crystal  space group  case  theory  remark  substitutional energy [eV]
CdZnSiO4  I212121  In substituting for Si, 1 in 4  PBE+D3  doubtful: it includes the strain energy of another functional's geometry  6.38